Calculated properties

We ran DFT-r2SCAN on Sn3SiGe4 (Cm) (+1.5% uniaxial strain along [001]) and found that its minimum optical phonon frequency ω_min at the Γ point (imaginary modes negative) is 40.75 cm^-1. When Al2ScSi (Cmcm) is calculated with PET-MAD-S 1.6 (machine-learned potential), the minimum optical phonon frequency ω_min at the Γ point (imaginary modes negative) is 104.9 cm^-1.